Q: What does r²SCAN give for GaCu2Sr (R-3m)?
A: The bulk modulus is 60 GPa.

Task: estimate the r²SCAN result for Ga3Co (P4_2/mnm).
Answer: bulk modulus 114 GPa

Q: What does r²SCAN+rVV10 give for Rb2MoO8 (P2_1/c)?
A: The bulk modulus is 28 GPa.

Q: What does r²SCAN give for Li24Nb7WO32 (Cm)?
A: The bulk modulus is 104 GPa.

Q: What does r²SCAN give for Hf2ZrN4 (Cmcm)?
A: The bulk modulus is 246 GPa.

Task: estimate the r²SCAN+U result for Ti2Fe4O9 (C2/c).
Answer: bulk modulus 188 GPa

Task: estimate the r²SCAN result for Rh2ZrHf (Cmcm).
Answer: bulk modulus 181 GPa

Task: estimate the r²SCAN result for W4Cu3LiO16 (P1).
Answer: bulk modulus 103 GPa

Task: estimate the r²SCAN result for Co4Ir5 (Immm).
Answer: bulk modulus 282 GPa

Task: estimate the r²SCAN+rVV10 result for V2SnO7 (Pa-3).
Answer: bulk modulus 59 GPa

Q: What does r²SCAN+U give for Mo3Zn2Ag2O12 (P1)?
A: The bulk modulus is 75 GPa.

Task: estimate the r²SCAN result for W5N6 (P63/mcm).
Answer: bulk modulus 353 GPa

Task: estimate the r²SCAN+rVV10 result for Hg2CuBS4 (I-42m).
Answer: bulk modulus 82 GPa

Task: estimate the r²SCAN result for Rh4KGe6 (I-42m).
Answer: bulk modulus 127 GPa

Q: What does r²SCAN give for La5Pt2O12 (C2/m)?
A: The bulk modulus is 137 GPa.

Task: estimate the r²SCAN result for Pa2Pb2O7 (Cmmm).
Answer: bulk modulus 127 GPa